Simulation summary

## Na9AsTe3 [No. 221]
PBEsol results
effective mass of electrons: 0.17 m0